First-principles data

We ran PBEsol with spin–orbit coupling + Landauer transport on the (21-33) twin boundary in WC-type WC (remark: the same calculation in r2SCAN missed its lab check on pure metals' clean boundaries) and found that its specific resistance is 5.84 fΩ m², its mean reflection coefficient for electrons is 61.6 % and its area-normalised Landauer conductance, G/A is 0.1054 ×10¹⁵ S/m².

We ran LAK + Landauer transport on the Σ17 (334)[1-10] symmetric tilt grain boundary in bcc W (remark: the same calculation in r2SCAN missed its lab check) and found that its specific resistance is 1.70 fΩ m², its mean reflection coefficient for electrons is 55.4 % and its area-normalised Landauer conductance, G/A is 0.3269 ×10¹⁵ S/m².